Computed values

[r2SCAN+rVV10] CsRbS (100) surface (space group No. 62): semilocal IP = 2.61 eV, semilocal EA = -0.18 eV
[HSE06+D3] LaAlAs2 (space group I-42d): ρ = 5.59 g/cm³, formation energy with respect to competing phases = 186 meV/atom
[r2SCAN+rVV10] Y₂Te₃ (yttrium(III) telluride) (space group No. 166): volume = 34.6 Å³/atom
[r2SCAN+rVV10] CsLa₂AgSe₄ (space group No. 160): ρ = 5.41 g/cm³, formation energy with respect to competing phases = 58 meV/atom, atomization energy per atom = 4.67 eV/atom
[r²SCAN] Fe₃Ni₆H₈ (space group No. 12): modulus of rigidity = 43 GPa, Young's modulus = 109 GPa
[r²SCAN] Ta₂Co₃IrGa₂ (space group No. 115): spin polarization P of the electric current (P < 0 for minority spin) = 100 %, lowest plasma frequency ω_p along any direction = 2.07 eV, intraband plasma frequency maximised over crystal directions = 2.30 eV, bulk resistivity times mean free path, ρ_0λ = 42.7 10⁻¹⁶ Ω m², ρ × λ (best axis) = 39.8 10⁻¹⁶ Ω m², ρ × λ (worst-case axis) = 44.3 10⁻¹⁶ Ω m²
[r²SCAN] Y₁₀HfN₁₂ (space group No. 107): net spin moment = 0.00 Bohr magnetons per atom
[r²SCAN] Cr₂B (dichromium boride) (space group No. 140), (332) surface plane, non-spin-polarized: vacuum work function = 4.69 eV [experiment: Cr2B (Fddd): work function = 2.46 eV (extrapolated to 0 K from linear high-temperature dependence)]